Calculated properties

rs-AlN with 4.17 cation% B and 4.17 cation% Gd, stress-free, one quasi-random Al44B2Gd2N48 cell by r²SCAN+rVV10 (remark: not checked against measurements) → a-axis length 4.101 Å
(Sr, Hf) co-substituted perovskite BaTiO3 (2 Sr on Ba sites and 2 Hf on Ti sites per 8 formula units), one quasi-random cell, stress-free, space group Cm, pseudocubic axes a ≤ b ≤ c by PBEsol (remark: not checked against measurements) → unit-cell dimension a 3.997 Å, unit cell parameter b 3.997 Å, c 4.074 Å, cell volume per formula unit 65.07 Å^3, mean bridging-anion bond angle between neighbouring octahedra 172.9 deg, max. cell-angle deviation from 90° 0.2 deg
Al/P co-substituted Pca2₁ HfO2 (Al on 3.12% of cation sites, P on 3.12% of cation sites), stress-free, one quasi-random Hf30AlPO64 cell by r²SCAN+rVV10 (remark: not checked against measurements; a more distorted form of the stress-free polar phase is lower) → a-axis length 5.244 Å, b-axis lattice parameter 5.010 Å, lattice parameter c 5.041 Å
wurtzite GaN with Li on 8.33% of the cation sites and Ti on 16.7% of the cation sites, stress-free, one quasi-random Ga36Ti8Li4N48 cell by r²SCAN+rVV10 (remark: not checked against measurements) → a-axis length 3.206 Å, lattice parameter c 5.149 Å
rock salt Al0.75Sc0.25N with P on 2.08% of the anion sites, stress-free, one quasi-random Al36Sc12PN47 cell by r²SCAN+rVV10 (remark: not checked against measurements) → a-axis length 4.195 Å
Pb-doped CaTiO3 perovskite (4 Pb replacing Ca per 8 f.u.), one quasi-random cell, stress-free, space group P42mc, pseudocubic axes a ≤ b ≤ c by LDA (remark: not checked against measurements; functionals give different forms of the perovskite cell; one mode may be slightly unstable) → unit-cell dimension a 3.804 Å, unit cell parameter b 3.804 Å, c 3.984 Å, cell volume per formula unit 57.64 Å^3
Ca/Ta co-substituted Pca2₁ Hf0.5Zr0.5O2 (Ca on 6.25% of cation sites, Ta on 12.5% of cation sites), stress-free, one quasi-random Hf13Zr13Ta4Ca2O64 cell by PBEsol (remark: not checked against measurements) → a-axis length 5.246 Å, b-axis lattice parameter 5.029 Å, lattice parameter c 5.063 Å
layered h-AlN (constrained flat) doped with 2.08 cat.% Ca and with O on 2.08% of the anion sites, stress-free, one quasi-random Al47CaN47O cell by r2SCAN (remark: not checked against measurements) → a-axis length 3.303 Å, lattice parameter c 4.168 Å